Computed values

HSE06 run on monoclinic InGaZnO4 (P2/m), substitutional aluminum impurity at the zinc site paired with a substitutional nitrogen impurity at the oxygen site, Ga and Zn ordered in rows, charge +1, spin 1/2, on the O site with 2 Ga and 2 Zn at a mean 2.03 Å, about Cs symmetry, nucleus: O with 1 Al at 1.84 Å and 3 In at 2.22 to 2.23 Å, 2.7 Å from the atom with the most spin finished: principal ¹⁷O hyperfine value (smallest in size) = -3.99 MHz, principal ¹⁷O hyperfine value (middle in size) = -4.05 MHz, principal ¹⁷O hyperfine value (largest in size) = -22.6 MHz, core-polarization part of the isotropic ¹⁷O hyperfine coupling = 4.97 MHz
HSE06 run on quartz (SiO2) (P3221), substitutional scandium impurity at the silicon site, charge +1, spin 1, about C1 symmetry, nucleus: O with 1 Si at 1.60 Å and 1 Sc at 1.90 Å, 2.75 Å from the atom with the most spin (remark: a lower, rearranged state exists) finished: principal ¹⁷O hyperfine value (smallest in size) = -6.96 MHz, principal ¹⁷O hyperfine value (middle in size) = -7.83 MHz, principal ¹⁷O hyperfine value (largest in size) = -15.7 MHz, core-polarization part of the isotropic ¹⁷O hyperfine coupling = 2.31 MHz
HSE06 run on monoclinic HfO2 (P21/c), N on O's site next to N on O's site, charge -1, spin 1/2, on the O site with 4 Hf at a mean 2.20 Å and the O site with 4 Hf at a mean 2.20 Å, about Ci symmetry, nucleus: O with 3 Hf at 2.03 to 2.11 Å, 2.94 Å from the atom with the most spin, mean of 2 alike (remark: this charge is never the stable one) finished: principal ¹⁷O hyperfine value (smallest in size) = -1.50 MHz, principal ¹⁷O hyperfine value (middle in size) = -1.69 MHz, principal ¹⁷O hyperfine value (largest in size) = -4.97 MHz, core-polarization part of the isotropic ¹⁷O hyperfine coupling = 0.76 MHz